Computed values

Within hybrid DFT (HSE06), a neutral F vacancy in SrZnSbF (P4/nmm) (32-atom cell) (remark: doubtful: the moment doesn't fit the electron count, so bands are partly filled on this k-mesh) is found to have a theoretical HOMO-LUMO gap of 0.000 eV, a total spin moment ms of the cell of 0.554 Bohr magnetons and a maximum spin magnetic moment on a single atom of 0.021 Bohr magnetons.

Within hybrid DFT (HSE06), the Hg_{In} defect in La-Rh-In compound La3Rh2In3 (P31m) (1/9 substitution) is found to have a mean density of states in a window of roughly ±0.4 eV centred on EF of 0.572 states/eV per atom.

Within HSE03, WMo2O6 (tungsten molybdenum oxide) (P42/mnm) is found to have a theoretical bandgap of 0.00 eV.

Within DFT (PBEsol), the GeS2(010) surface (Fdd2) (film thickness 15.0 Å) is found to have an EA of 4.50 eV.

Within hybrid DFT (HSE06), a 2D sheet of AlGeTe3 (Cmc21) (2 monolayers) is found to have a mean density of states in a window of roughly ±0.2 eV centred on EF of 0.345 states/eV per atom.

The (110) surface plane of Mn-Fe-Ni compound MnFe5Ni4 (P4mm) (film thickness 6.9 Å) was studied in hybrid DFT (HSE06), where its net spin moment equals 2.25 Bohr magnetons per atom.

Within r²SCAN+rVV10, Fe substituting for Ni (site 2 of 3) in Sr2Ni4Ga3Sn (C222) (1 in 12) (remark: doubtful) is found to have a total spin moment ms of the cell of 2.238 Bohr magnetons.

The (100) surface plane of Pt-Ni-Zn compound Pt2NiZn (I4/mmm) (film thickness 9.7 Å) was studied in TM, where its mean density of states in a window of roughly ±0.2 eV centred on EF equals 0.814 states/eV per atom, its spin polarisation near the Fermi level equals -52.87 % and its maximum spin magnetic moment on a single atom equals 0.869 Bohr magnetons.

the Sr-Mg-Ni-Ga compound SrMgNiGa (R3m) was studied in DFT (r2SCAN), where its a-axis length equals 4.278 angstrom, its unit-cell edge length c equals 17.62 angstrom, its density equals 4.286 g/cm3, its ⟨dNN⟩ equals 2.722 angstrom and its shortest interatomic distance equals 2.472 angstrom.

A neutral Pd-on-Ag antisite (13-fold site) in Pd2Ag7 (P-62m) (27-atom cell) was studied in DFT (r2SCAN), where its mean density of states in a window of roughly ±0.4 eV centred on EF equals 0.280 states/eV per atom.

Within hybrid DFT (HSE06), the (100) surface plane of Ba-Au-Ga compound BaAu2Ga2 (I4/mmm) (film thickness 9.1 Å) is found to have a theoretical bandgap of 0.00 eV.

The (100) surface of D022 TaNi3 (I4/mmm) (5.4 Å film) was studied in SevenNet-l3i5 (machine-learned potential), where its surface energy σ equals 2.02 J/m2.

the USbTe(100) surface (P4/nmm) (film thickness 4.2 Å) was studied in PBEsol+SOC (remark: doubtful: the cells may be in different spin or electronic states, so their differences needn't come from the stated change), where its surface energy σ equals 0.82 J/m2.

Within DFT (r2SCAN), the Pb_{Sb} defect in stephanite (Ag5SbS4) (1/4 substitution) is found to have a substitution energy of 0.04 eV.

The As_{In} (q = 0) defect (site 1 of 5) in In5AlAs4Sb2 (P1) (24-atom cell, μi = μi(pure element)) was studied in hybrid DFT (HSE06) (remark: doubtful: it includes the strain energy of another functional's geometry), where its formation energy equals 1.96 eV.

Within hybrid DFT (HSE06), a film, in (110) orientation, of Sr-Ca-Zn compound Sr3CaZn2 (thickness ≈ 8 Å, Y substituted for the outermost Ca) is found to have a theoretical bandgap of 0.00 eV.

Within hybrid DFT (HSE06), FrSnTe3 (francium tin telluride) (P-1) (remark: doubtful) is found to have a conduction-band effective mass of 0.78 mₑ.

Within BEEF-vdW, the Ti-Ta compound TiTa3 (P4/mmm) is found to have a mean density of states in a window of roughly ±0.4 eV centred on EF of 1.536 states/eV per atom.

Within DFT (r2SCAN), a neutral Li interstitial in ZrSn3S7Se (P3m1) (36-atom cell, from the pure elements) (remark: doubtful: it includes the strain energy of another functional's geometry) is found to have a formation energy of -1.53 eV.

The (110) surface plane of W5As4 (tungsten arsenide) (I4/m) (film thickness 20.3 Å) was studied in optPBE-vdW, where its mean density of states in a window of roughly ±0.2 eV centred on EF equals 0.474 states/eV per atom.

Within TM, the Va_{Sb} (q = 0) defect in GeBi2Sb2Te7 (P-3m1) (36-atom cell, μi = μi(pure element)) (remark: doubtful: it includes the strain energy of another functional's geometry) is found to have a formation energy of 1.64 eV.

BeCu2GeSe4 (Amm2) was studied in DFT (r2SCAN), where its mean density of states in a window of roughly ±0.4 eV centred on EF equals 0.247 states/eV per atom.

The P_{In} defect in wolframite InNbO4 (1/4 substitution) was studied in PET-OMat-S+D3(BJ) (machine-learned potential), where its substitution energy equals 1.62 eV.

Within DFT (PBEsol), SrRhZnIn (R3m) is found to have a mean density of states in a window of roughly ±0.4 eV centred on EF of 0.555 states/eV per atom.